DFT results

Calculations on monoclinic ordered Ge₀.₈₁₂₅Sn₀.₁₈₇₅ (Cm) with LAK yield a density of states within about 0.4 eV of the Fermi level of 0.038 states/eV per atom.

With GGA-PBEsol, we obtain for tetragonal CrFeNiZn (P4mm) a lattice constant a of 2.886 Å, a lattice constant c of 5.841 Å, a density of 7.915 g/cm³ and a mean distance to the nearest neighbour of 2.476 Å.